crystal & symmetry & theory & remark & hole eff. mass (directional harmonic avg.) [mₑ] \\
\hline
BeCuGaSe3 & No. 8 & DFT-PBEsol & doubtful & 0.289 \\